crystal & symmetry & case & method & result & expt. \\
\hline
Hf3ZrN2S2 & P3m1, no. 156 & constrained to the Hf3ZrC2S2 lattice & DFT-HSE06 & density of states within about 0.2 eV of the Fermi energy 0.358 states/eV per atom & - \\
Ni3Sn4 & C2/m, no. 12 & under +1.2% shear between [010] and [100] & GAM & density of states within about 0.2 eV of the Fermi energy 0.433 states/eV per atom; elastic strain energy 0.325 meV per atom; shear stress component 0.473 GPa & - \\
SrAs2 & P21/m & - & TASK & density of states within about 0.2 eV of the Fermi energy 0.029 states/eV per atom & - \\
Ba2Cu & P-3m1, no. 164 & - & TPSS & density of states within about 0.2 eV of the Fermi energy 0.925 states/eV per atom; average vF 3.805 10⁵ m/s & - \\
YSc2Ni3 & P4/mmm, no. 123 & - & DFT-r2SCAN & density of states within about 0.2 eV of the Fermi energy 0.651 states/eV per atom; directionally averaged bare plasma frequency 5.753 eV; Drude plasma frequency for light polarized in the basal plane 5.901 eV; c-axis Drude plasma frequency 5.445 eV; direction-averaged ρλ 8.420 10⁻¹⁶ Ω m²; ρλ perpendicular to the c-axis 8.212 10⁻¹⁶ Ω m² & - \\
2H-vanadium ditelluride & - & - & vdW-DF2 & density of states within about 0.2 eV of the Fermi energy 0.332 states/eV per atom; spin polarisation near the Fermi level 56.54 %; maximum spin magnetic moment on a single atom 1.120 μB & - \\
Pd & Fm-3m & +3.6% uniaxial strain along [110], other dimensions held & DFT-PBEsol & density of states within about 0.2 eV of the Fermi energy 2.244 states/eV per atom; average vF 2.902 10⁵ m/s; directionally averaged bare plasma frequency 7.278 eV; direction-averaged ρλ 4.203 10⁻¹⁶ Ω m²; elastic strain energy 15.06 meV per atom; σ (uniaxial, tension positive) 8.516 GPa & unstrained Pd (Fm-3m): plasma energy 5.5 eV \\
Sn3Ge2Si3 & P3m1 & at 0.5 GPa & HISS & density of states within about 0.2 eV of the Fermi energy 0.078 states/eV per atom & - \\
Ba2CuSi & R3m, no. 160 & constrained to the Ba2PtSi lattice & DFT-HSE06 & density of states within about 0.2 eV of the Fermi energy 0.515 states/eV per atom; average vF 3.819 10⁵ m/s & - \\
IrAl5 & Pmmm, no. 47 & (010) in-plane biaxial strain of +2.4%, no out-of-plane cell relaxation & rev-vdW-DF2 & density of states within about 0.2 eV of the Fermi energy 0.370 states/eV per atom & - \\
rutile molybdenum dioxide & P42/mnm, no. 136 & under +3.6% shear between [110] and [001] & DFT-r2SCAN & density of states within about 0.2 eV of the Fermi energy 0.209 states/eV per atom; spin polarisation near the Fermi level 100 %; maximum spin magnetic moment on a single atom 1.370 μB; elastic strain energy 4.822 meV per atom; shear stress component 3.759 GPa & - \\
Ta3Cr & P4/mmm, no. 123 & - & MS1 & density of states within about 0.2 eV of the Fermi energy 1.157 states/eV per atom; average vF 4.469 10⁵ m/s & - \\
PdAuAgIn & Pmmm, no. 47 & constrained to the PdAuCuIn lattice & BLYP & density of states within about 0.2 eV of the Fermi energy 0.391 states/eV per atom; average vF 7.806 10⁵ m/s & - \\
CaRhCu4 & F-43m & on the lattice of CaAgCu4 & MS2 & density of states within about 0.2 eV of the Fermi energy 0.426 states/eV per atom & - \\
Sc2ZrN3 & I4/mmm, no. 139 & - & MN15-L & density of states within about 0.2 eV of the Fermi energy 0.165 states/eV per atom & - \\
Pt6InGe & I-42m, no. 121 & - & WC & density of states within about 0.2 eV of the Fermi energy 0.511 states/eV per atom & - \\
Pt5GaP & P4/mmm, no. 123 & - & vdW-DF3-opt1 & density of states within about 0.2 eV of the Fermi energy 0.151 states/eV per atom & - \\
NbCr2Si & Ama2, no. 40 & - & AM05 & density of states within about 0.2 eV of the Fermi energy 0.657 states/eV per atom & - \\
TiAg5 & P4/mmm & - & PBEsol+SOC & density of states within about 0.2 eV of the Fermi energy 0.711 states/eV per atom & - \\
RhAg & Pm-3m, no. 221 & - & rVV10 & density of states within about 0.2 eV of the Fermi energy 1.107 states/eV per atom; average vF 3.525 10⁵ m/s; spin polarisation near the Fermi level -71.39 %; maximum spin magnetic moment on a single atom 1.044 μB & - \\
AlB2-type CaSi2 & P6/mmm & - & M06-SX & density of states within about 0.2 eV of the Fermi energy 0.365 states/eV per atom; average vF 9.532 10⁵ m/s & - \\
LaYInAl & F-43m, no. 216 & - & DFT-PBEsol & density of states within about 0.2 eV of the Fermi energy 0.468 states/eV per atom; average vF 4.601 10⁵ m/s; polycrystalline shear modulus in the Voigt-Reuss-Hill approximation 29.23 GPa; Young's modulus (Voigt–Reuss–Hill average) 75.42 GPa; elastic modulus C11 75.20 GPa; elastic modulus C12 52.18 GPa & - \\
HfPdAgIn & F-43m, no. 216 & - & DFT-PBEsol & density of states within about 0.2 eV of the Fermi energy 0.378 states/eV per atom; average vF 5.536 10⁵ m/s; polycrystalline shear modulus in the Voigt-Reuss-Hill approximation 31.47 GPa; Young's modulus (Voigt–Reuss–Hill average) 88.04 GPa; elastic modulus C11 153.8 GPa; elastic modulus C12 140.2 GPa & - \\
SnIn2GeN4 & I-42m & - & DFT-r2SCAN & density of states within about 0.2 eV of the Fermi energy 0.098 states/eV per atom & - \\